Calculated properties

compound, space group, case, theory, remark, result
Ca-Y-Zn compound CaYZn, I4mm, -, r2SCAN meta-GGA, -, reflectance (450 nm) 53 %; reflectance (550 nm) 60 %; reflectance (633 nm) 54 %; reflectance (650 nm) 57 %
NaRa2NpO6 (sodium radium neptunium oxide), Fm-3m, 237Np Mössbauer spectroscopy, r2SCAN meta-GGA, -, isomer shift against NpAl2 (Np) -85 mm/s; quadrupole coupling (Np) 0.00 mm/s
Sc-Mg-Rh-Al compound Sc2MgRh4Al, P4/mmm, -, r2SCAN meta-GGA, -, field gradient Vzz (Mg) 0.09 ×10²¹ V/m²; field gradient's asymmetry (Mg) 0.00; quadrupole coupling size (Mg) 0.431 MHz; highest NQR line (Mg) 0.129 MHz; field gradient Vzz (Rh) -1.11 ×10²¹ V/m²; field gradient's asymmetry (Rh) 0.87
HgRuCl6 (mercury ruthenium chloride), C2/m, -, r²SCAN+rVV10 shifted to the HSE06 gap, -, refractive index at 589 nm (at 5° from b) 2.27; refractive index at 589 nm (at 50° from c) 2.47; refractive index at 589 nm (at 31° from a) 2.67
Ti-Pd-Zn compound TiPd8Zn2, Immm, -, r2SCAN meta-GGA, -, field gradient Vzz (Ti) 0.59 ×10²¹ V/m²; field gradient's asymmetry (Ti) 0.56; quadrupole coupling size (Ti) 3.54 MHz; highest NQR line (Ti) 0.733 MHz; field gradient Vzz (Zn) 0.94 ×10²¹ V/m²; field gradient's asymmetry (Zn) 0.16
N2S3O, Cc, -, r²SCAN+rVV10, -, formation energy 0.1 eV/atom
Y6Rh2Al, Immm, -, r2SCAN meta-GGA, -, interband ε2 (0.5 eV) 54; interband ε2 (0.75 eV) 44; interband ε2 (1 eV) 38; interband ε2 (1.25 eV) 31; interband ε2 (1.5 eV) 27; interband ε2 (2 eV) 19
Ba6Mg11F34 (barium magnesium fluoride), P-1, -, r2SCAN meta-GGA, -, bulk modulus 67 GPa
Sr2BiV3O11 (strontium bismuth vanadium oxide), P-1, -, r2SCAN meta-GGA, -, gap slope with pressure 0.5 meV/GPa; calculated gap slope with log volume -0.03 eV; calculated least direct gap slope with log volume -0.04 eV; hydrostatic bulk modulus 68.8 GPa
Sr-Mg-Ag compound SrMg2Ag3, Cmcm, -, r2SCAN meta-GGA, -, colour CIELAB (L*) 90; colour CIELAB (a*) 0.00; colour CIELAB (b*) 4; colour CIELAB (C*) 4
YbAlPO, Pmc21, -, r2SCAN meta-GGA, -, "electrons per atom (filled shells, Yb 5d) 1.2; band centre from the valence band top (filled shells, Yb 5d) -5.49 eV; electrons per atom (filled shells, Yb 4f) 13.8; band centre from the valence band top (filled shells, Yb 4f) -0.18 eV; electrons per atom (filled shells, Al 3p) 1.2; band centre from the valence band top (filled shells, Al 3p) -6.73 eV"
Y2Sc3Si4 (yttrium scandium silicide), P21/c, -, r2SCAN meta-GGA, -, "electrons per atom (filled shells, Y 4d) 2.2; band centre from the Fermi level (filled shells, Y 4d) -2.28 eV; electrons per atom (filled shells, Sc 3d) 1.9; band centre from the Fermi level (filled shells, Sc 3d) -1.81 eV; electrons per atom (filled shells, Si 3p) 3.2; band centre from the Fermi level (filled shells, Si 3p) -2.57 eV"
Li5FeBr8 (lithium iron bromide), Cmmm, -, r²SCAN+U, -, nearest neighbours (Fe–Br) 2.57 Å; nearest neighbours (Li–Br) 2.65 Å
MgMn4GaC2 (magnesium manganese gallium carbide), P-6m2, -, r2SCAN meta-GGA, -, resistivity times mean free path along worst axis 31.9 ×10⁻¹⁶ Ω m²
Ba5(BO3)3Cl, C2221, -, r2SCAN meta-GGA, -, bulk modulus 68 GPa
Y3GaSi3 (yttrium gallium silicide), Imm2, -, r2SCAN meta-GGA, -, permittivity at 633 nm (ε1) 8.8; permittivity at 633 nm (ε2) 21
In-Al compound In5Al, P4/mmm, -, r2SCAN meta-GGA, -, mean Bader charge (In) -0.04 e; mean Bader charge (Al) 0.19 e
tetragonal spinel CuRh2O4, -, -, r2SCAN meta-GGA, -, reflectance (450 nm) 30 %; reflectance (550 nm) 29 %; reflectance (633 nm) 30 %; reflectance (650 nm) 30 %
CuAsBrCl6, P1, -, HSE06 hybrid DFT, -, calculated least direct gap 2.32 eV
Am6ZrO12 (americium zirconium oxide), R-3, -, r2SCAN meta-GGA, "metallic, and in good metals electrons carry most of the heat", bulk over shear modulus 2.41; longitudinal sound speed 4.86 km/s; transverse sound speed 2.51 km/s; mean sound speed 2.81 km/s; Debye temperature 342 K; minimum lattice thermal conductivity 0.92 W/(m K)
Rh-Pd-Zn compound Rh2PdZn3, Cmmm, -, r2SCAN meta-GGA, -, width of hyperbolic range 0.00 eV; mean interband ε2 from 800 to 2500 nm 20
Ni8Al2Si (nickel aluminum silicide), C2/m, -, r2SCAN meta-GGA, -, interband ε2 (3 eV) 8.2; interband ε2 (5 eV) 8.2
Mn-Ru-Rh-Ga compound MnRuRhGa, F-43m, -, r2SCAN meta-GGA, -, states at the Fermi level 0.49 per eV per atom
Ni-Cu compound NiCu, P4/nmm, -, r2SCAN meta-GGA, -, log moment slope with log volume 1.18; hydrostatic bulk modulus 187 GPa
Eu(OH)Br·2H2O, P4/nmm, -, r²SCAN+rVV10, -, nearest neighbours (O–H) 0.96 Å; nearest neighbours (Eu–O) 2.63 Å; nearest neighbours (Eu–Br) 3.17 Å
C15H20N2O3, Cc, -, r²SCAN+rVV10, -, electron effective mass 8.90 m_e
Ca4InO5 (calcium indium oxide), I4/m, -, r2SCAN meta-GGA, -, shear modulus 66.4 GPa; Young's modulus 167 GPa; Poisson ratio 0.26; density 4.20 g/cm³; hydrostatic bulk modulus 116 GPa; universal anisotropy index 0.02
cotunnite HfO2, Pnma, -, r2SCAN meta-GGA, -, electron density of states mass 1.1 m_e; effective density of conduction states at 300 K 2.7e+19 per cm³; distance to the next conduction band 0.92 eV; hole mass 1.6 m_e; hole density of states mass 2.7 m_e; effective density of valence states at 300 K 1.1e+20 per cm³
Co-Pd compound Co5Pd, Cmmm, -, r2SCAN meta-GGA, -, mean Bader charge (Co) 0.12 e; mean Bader charge (Pd) -0.60 e
Cr-Mn-Pt compound CrMnPt2, Pmmm, -, r2SCAN meta-GGA, -, volume 14 Å³/atom
Zn2GaV3O8, R-3, -, HSE06 hybrid DFT, -, sizes of the largest moments within atomic spheres (V) 1.54 μB
Sr5B4TeO14, P4/mnc, -, r2SCAN meta-GGA, -, hole mass (in the ab plane) 8.5 m_e; hole mass (along c) 1.4 m_e